First-principles data

r2SCAN predicts that Ge3La3Ni2 (R-3m, rhombohedral) (remark: the magnetic order is undecided) has a largest local moment of 0.06 Bohr magnetons, a net magnetization of 0.01 T, a magnitude of the spin polarisation P at the Fermi energy of 13 % and an energy change from FM to the most stable non-FM ordering of 0.0 meV per magnetic atom.